chalcopyrite InAgS2 (space group I-42d, no. 122), Ag monovacancy by r2SCAN with HSE06 band edges => trap level Et − Ev (0/-) 0.08 eV, trap depth Ec − Et (0/-) 1.39 eV
rutile (TiO2), (110) facet, O termination above Ti2O2 by DFT-r2SCAN => E_CBM − ESS (lowest unoccupied surface state) 0.15 eV, isotropic surface stress f (tensile positive) 1.2 N/m